Q: What does r²SCAN give for Sn2Si3O10 (space group No. 5)?
A: The enthalpy of formation is -2.35 eV atom⁻¹.

Q: What does r²SCAN give for TlAg3Se2 (space group No. 12) (biaxially strained by -1.6% in the (001) plane)?
A: The longest Se–X distance (X = first-shell neighbor) is 2.773 Å and the strain along the (001) plane normal is 2.518 %.

Task: estimate the PET-OMat-S (machine-learned potential) result for Al3PAs2 (space group No. 44).
Answer: enthalpy of formation -0.53 eV atom⁻¹

Q: What does GGA-PBE give for SnGe7 (space group No. 38)?
A: The wavenumber of the lowest-lying optical phonon at the Brillouin zone centre (negative if imaginary) is 44.96 cm-1.